DFT results

Ca-Si co-doped h-BN-like GaN (12.5% Ca, 12.5% Si of cation sites), constrained to be planar, fully relaxed, single Ga<sub>36</sub>Ca<sub>6</sub>Si<sub>6</sub>N<sub>48</sub> SQS / HSE06 on r2SCAN+rVV10 geometries (remark: this method missed its lab check) / calculated band gap E<sub>g</sub> (counting any defect levels) 2.5 eV